sphalerite ZnTe, -1% biaxial strain parallel to (001) | GGA-PBE | energy relative to the unstrained cell: 1.577 meV/atom | mean in-plane stress, positive in tension: -0.621 GPa
TiNiSi4 in Amm2, at 8 GPa | MACE-MPA-0 (machine-learned potential) | volume: 12.3 Å³ per atom